DFT results

Compound & Symmetry & Case & Theory & Remark & Result \\
\hline
tetragonal RhCo4Al5 & P4/mmm & - & PET-OMat-S (machine-learned potential) & - & incompressibility 177 GPa \\
monoclinic YScIn2N4 & P21/m & - & DFT-PBEsol & doubtful & hole eff. mass (directional harmonic avg.) 0.515 m0 \\
trigonal tin dibromide & P-3m1 & free-standing 2D crystal, N = 4 layers & r²SCAN+rVV10 & - & cleaving energy 0.19 J m⁻² \\
tetragonal Ba2NiN2(0 0 1) surface & I4/mmm & slab thickness = 12.6 Å & BEEF-vdW & - & largest local magnetic moment (spin contribution) 0.936 μB \\
cubic Al12Si(0 0 1) surface & Im-3 & slab thickness = 7.6 Å & DFT (LDA) & - & calculated band gap 0.00 eV \\
trigonal BaBe2ZnB2O6F2 & P-3 & nitrogen at the oxygen position, N doping level: 16.7% & N12 & - & net μ_spin per cell 1 μB; largest local magnetic moment (spin contribution) 0.612 μB \\
tetragonal La2Pt3InGe4 & P-4m2 & neutral germanium antisite on the platinum site (5-fold site), 30 atoms per supercell & SG4 & - & DOS within ~0.4 eV of E_F 0.305 states/eV per atom \\
tetragonal silicon(IV) sulfide & - & iridium at the silicon position, 1 out of 8 & DFT-PBEsol & - & net μ_spin per cell 0.999 μB; largest local magnetic moment (spin contribution) 0.414 μB \\
monoclinic CaBi2O4(0 0 1) surface & C2/m & slab thickness = 6.1 Å & MACE-MPA-0+D3(BJ) (machine-learned potential) & - & specific surface energy 0.42 J m⁻² \\
orthorhombic dicalcium cuprate & Immm & phosphorus at the copper position, 1 out of 5 & DFT-PBEsol & - & substitution energy E_sub -1.75 eV \\
monoclinic Pb3S2Se & P21/m & - & WC & doubtful & hole eff. mass (directional harmonic avg.) 0.119 m0 \\
MnCo2CSn & P4/mmm & Pd substituting for Co, 1 in 12 & DFT-PBEsol & doubtful & unit-cell parameter a 3.834 Å; lattice parameter c 3.818 Å; average bond length at the dopant site (2 nearest neighbors) 2.023 Å; per-atom volume change ΔV/V_0 1.985 % \\